Simulation summary

Crystal, Symmetry, System, Theory, Remark, Result
NbPt, Pm-3m, -, MACE-MPA-0 (machine-learned potential), doubtful: the cell is unstable against strain in DFT, second-order elastic constant C11 123.0 GPa; second-order elastic constant C12 208.7 GPa; second-order elastic constant C44 63.90 GPa
AuF6Ru, R-3m, -, SevenNet-0 (machine-learned potential), doubtful: the cell is unstable against strain in DFT, second-order elastic constant C11 -34.66 GPa; second-order elastic constant C12 187.0 GPa; second-order elastic constant C13 58.63 GPa; second-order elastic constant C33 95.82 GPa; second-order elastic constant C44 -5.49 GPa
PbTe (lead monotelluride), P63/mmc, wurtzite starting geometry, PET-MAD-S 1.6 (machine-learned potential), -, second-order elastic constant C11 36.54 GPa; second-order elastic constant C12 45.72 GPa; second-order elastic constant C13 2.49 GPa; second-order elastic constant C33 85.68 GPa; second-order elastic constant C44 5.88 GPa; total energy with respect to the NiAs structure type 120.4 meV/atom
HHgLiSe, R-3m, -, PET-OMat-S (machine-learned potential), -, second-order elastic constant C11 32.87 GPa; second-order elastic constant C12 32.02 GPa; second-order elastic constant C13 20.32 GPa; second-order elastic constant C33 27.27 GPa; second-order elastic constant C44 -2.94 GPa
Ni2SbSc, Fm-3m, -, SevenNet-0 (machine-learned potential), -, second-order elastic constant C11 133.4 GPa; second-order elastic constant C12 141.0 GPa; second-order elastic constant C44 46.19 GPa
GaMnPdRh, F-43m, -, GGA-PBEsol, doubtful: the cell is unstable against strain in DFT, second-order elastic constant C11 154.3 GPa; second-order elastic constant C12 207.4 GPa; second-order elastic constant C44 104.0 GPa
CdS (cadmium monosulfide), P42/mnm, -, r²SCAN, -, second-order elastic constant C11 52.68 GPa; second-order elastic constant C12 55.56 GPa; second-order elastic constant C13 51.00 GPa; second-order elastic constant C33 97.86 GPa; second-order elastic constant C44 13.16 GPa
GeIn2O, I-42d, -, SevenNet-l3i5 (machine-learned potential), -, second-order elastic constant C11 44.57 GPa; second-order elastic constant C12 49.53 GPa; second-order elastic constant C13 41.88 GPa; second-order elastic constant C33 67.44 GPa; second-order elastic constant C44 12.95 GPa
Ag2Mg3P2Se, P4/mmm, -, SevenNet-l3i5 (machine-learned potential), -, second-order elastic constant C11 115.5 GPa; second-order elastic constant C12 52.95 GPa; second-order elastic constant C13 49.64 GPa; second-order elastic constant C33 103.7 GPa; second-order elastic constant C44 -19.36 GPa
LiSe3Ta, R3c, -, MACE-MPA-0 (machine-learned potential), -, second-order elastic constant C11 58.81 GPa; second-order elastic constant C12 29.22 GPa; second-order elastic constant C13 25.94 GPa; second-order elastic constant C33 73.66 GPa; second-order elastic constant C44 2.41 GPa
GaAsO3, R3m, -, r²SCAN, doubtful: the cell is unstable against strain in DFT, second-order elastic constant C11 235.5 GPa; second-order elastic constant C12 133.8 GPa; second-order elastic constant C13 35.22 GPa; second-order elastic constant C33 134.2 GPa; second-order elastic constant C44 8.39 GPa
CdCuO2, I-42d, -, MACE-MPA-0 (machine-learned potential), -, second-order elastic constant C11 103.9 GPa; second-order elastic constant C12 109.8 GPa; second-order elastic constant C13 106.9 GPa; second-order elastic constant C33 133.6 GPa; second-order elastic constant C44 33.76 GPa
O4Sn2Ti, P42/mbc, -, GGA-PBEsol, doubtful: the cell is unstable against strain in DFT, second-order elastic constant C11 78.44 GPa; second-order elastic constant C12 83.68 GPa; second-order elastic constant C13 35.04 GPa; second-order elastic constant C33 174.1 GPa; second-order elastic constant C44 6.19 GPa
GeMnTaV, F-43m, -, MACE-MPA-0 (machine-learned potential), -, second-order elastic constant C11 152.1 GPa; second-order elastic constant C12 152.1 GPa; second-order elastic constant C44 20.62 GPa
Ag2HfWO6, R3, -, SevenNet-l3i5 (machine-learned potential), -, second-order elastic constant C11 162.9 GPa; second-order elastic constant C12 102.0 GPa; second-order elastic constant C13 43.27 GPa; second-order elastic constant C33 71.68 GPa; second-order elastic constant C44 -9.96 GPa
MgIr2Ga2, P4/mbm, -, GGA-PBEsol, doubtful: the cell is unstable against strain in DFT, second-order elastic constant C11 161.3 GPa; second-order elastic constant C12 256.9 GPa; second-order elastic constant C13 110.6 GPa; second-order elastic constant C33 397.6 GPa; second-order elastic constant C44 84.18 GPa